According to HSE06 on r²SCAN geometries, an O atom (bonded to 2 In, 1 Ga and 1 Zn; to 2 In and 1 Ga without the defect; 2.56 Å from the defect) at interstitial H (charge -1; as H on metal; nearest metals Ga at 1.6 Å, Ga at 2.1 Å, Zn at 3.3 Å, In at 3.3 Å and Ga at 3.3 Å) in amorphous form of InGaZnO4 (remark: such values missed their lab check; a learned potential made the glass; usually not the lowest form at this charge) has a C_Q (e²qQ/h) of ¹⁷O of 4.55 MHz.